[HSE06-D3(BJ)//r2SCAN+rVV10] α-cristobalite SiO2(101) surface with 4.9 single silanol groups/nm², reaction O-WF3(OH)2* + H2O → O-WF2(OH)3* + HF (co-reactant's ligand exchange; following O-H* + WF6 → O-WF5* + HF and then O-WF5* + H2O → O-WF4(OH)* + HF and then O-WF4(OH)* + H2O → O-WF3(OH)2* + HF; the grafted W is bonded to one O of the surface), 1.63 nm² cell: slab ε_LUMO referenced to the vacuum level (after the step, any evolved gas removed) = -3.75 eV